Calculated properties

Within r²SCANh, PZT 50/50 (#107) is found to have a calculated E_g^dir of 3.86 eV, a calculated E_g (with SOC) of 3.14 eV, a volumetric mass density of 8.00 g cm⁻³ and a formation energy ΔE_cp relative to the most competing phases of 35 meV/atom.

Al2AsP (P-4m2) was studied in DD-r²SCANH with spin-orbit coupling, where its calculated energy gap equals 2.12 eV.

Sulfur at an interstitial site (S_{i}) in Cd2GeSiP4 (#82) was studied in the study of a defect (r²SCAN, against HSE06's band edges), where its defect formation energy at mid-gap under the most favorable growth conditions equals 2.46 eV and its energy to form the interstitial from its elemental reservoir at a mid-gap Fermi level equals 1.45 eV.

AgMg2InTe4 (#121) was studied in r²SCANh, where its formation energy equals -0.76 eV per atom.

Li2CdSb (#225) was studied in r²SCAN+rVV10, where its formation energy equals -0.43 eV per atom.

Ca2TiRuO6 (P21/c) was studied in r²SCAN, where its formation energy ΔE_cp relative to the most competing phases equals 0 meV/atom and its density of states at the Fermi energy equals 0.15 per eV per atom.

Within r²SCAN, CuAl8 (301) (#139) is found to have an E_vac − E_F of 4.09 eV.

Within r²SCAN, Sc3TiO6 (0001) (#148) (remark: on (0001), next to Ti) is found to have a r2SCAN dissociative adsorption energy of H2 (adjacent fragments) of -1.02 eV.

Within r²SCAN+rVV10, BeIn32As28P4 (#160) (spin polarisation off) is found to have an atomic volume of 27.4 Å³/atom.

Within RPBE, Nb5GaSi2 (213) (#140) is found to have a hydrogen adsorption energy calculated with the RPBE functional of -1.09 eV.

Within r²SCAN, AgCuAl2Te4 (#82) is found to have a volumetric mass density of 5.27 g cm⁻³, a formation energy ΔE_cp relative to the most competing phases of 7 meV/atom and a cohesive energy of 3.30 eV per atom.

Within r²SCAN, RbNi2In9 (10-10) (#191) (remark: on (10−10), nearest to Ni) is found to have a r2SCAN E_act for surface dissociation of H2 (gas-phase initial state) of 0.487 eV.

PbAuO2 (#2) was studied in vdW-DF-cx, where its formation energy equals -0.65 eV per atom.

Within r²SCAN, Pd5Zn2P (#55) is found to have a volumetric mass density of 10.10 g cm⁻³, a formation energy ΔE_cp relative to the most competing phases of 25 meV/atom, a cohesive energy of 3.88 eV per atom and a density of states at the Fermi energy of 0.32 per eV per atom.

Within r²SCAN, the (-111) surface of K2(NO2)(NO3) (P1) is found to have a surface energy per unit area of 0.16 J/m².

TaIrZn (#63) was studied in r²SCAN, where its formation energy equals -0.51 eV per atom.

RbAl2Ge2 (#139) was studied in r²SCAN, where its modulus of rigidity (G) equals 17 GPa and its Young's modulus equals 44 GPa.

CuZn7In16O32 (#215) was studied in r²SCANh, where its calculated energy gap equals 2.24 eV.

Within r²SCAN, Hf7N8 (212) (#2) (remark: on (212), O next to Hf, H to N) is found to have a r2SCAN dissociative adsorption energy of H2O (adjacent fragments) of -1.62 eV.

Within the study of doping limits (r²SCAN, against HSE06's band edges), chalcopyrite zinc silicon arsenide (#122) is found to have an n-type doping limit below the conduction band minimum of 0.44 eV, a p-type pinning level E_pin − E_VBM of -0.37 eV and a min(n-type doping limit below CBM, p-type doping limit above VBM) of -0.37 eV.

Ca7ZnTa32O88 (#5) was studied in r²SCAN, where its volumetric mass density equals 7.61 g cm⁻³, its formation energy ΔE_cp relative to the most competing phases equals 7 meV/atom and its cohesive energy equals 7.24 eV per atom.

Rb6Co2O7 (#14) was studied in r²SCAN+U, where its maximum local moment m_max equals 2.91 μ_B, its net magnetization equals 0.00 T and its FM stabilisation energy against the most favourable competing order equals -150 meV per magnetic atom.

YCu2 (#74) was studied in r²SCAN, where its root mean square Fermi velocity equals 4.56 10⁵ m/s, its a-axis plasma frequency equals 5.19 eV, its Drude plasma frequency for E ∥ b equals 3.51 eV and its plasma frequency along the c axis equals 3.79 eV.

SrLaAgS3 (Pnma) was studied in r²SCAN, where its atomic volume equals 24.0 Å³/atom.

Ag12HgS6 (#148) was studied in r²SCAN+rVV10, where its atomic volume equals 20.1 Å³/atom.

Within r²SCAN+rVV10, the neutral tellurium vacancy (V_{Te}) in K3GeTe3 (#15) (Te-rich conditions) is found to have a formation energy of 1.42 eV.

Within r²SCAN, Na2Sn3O7 (Pnma) is found to have a volumetric mass density of 5.59 g cm⁻³, a formation energy ΔE_cp relative to the most competing phases of 43 meV/atom and a cohesive energy of 4.51 eV per atom.

Within r²SCAN, Fe6CoAl (#123) is found to have a net magnetization of 2.18 μ_B/atom.

BaSr3Ti4O12 (#123) was studied in r²SCAN+U, where its elongation of the crystal's equilibrium form equals 1, its degree of flatness of the equilibrium particle shape equals 1.07, its dominant facet family's share of the equilibrium crystal shape (ECS) area equals 29 %, its weighted surface energy of the Wulff shape equals 1.26 J/m², its formation energy at a particle size of 5 nm equals -3.319 eV per atom and its sphericity of the Wulff shape equals 0.92.

Within r²SCAN+rVV10, Sc2TaB6 (11-21) (#191) is found to have a surface energy per unit area of 3.15 J/m².

Within derived from HSE06, and from the study of doping limits (r²SCAN, against HSE06's band edges), β-mercuric chromate is found to have an energy difference between the n-type and p-type doping limits of 1.41 eV.

The (21-31) surface of MoAs (P-6m2) was studied in r²SCAN, where its surface energy per unit area equals 1.73 J/m².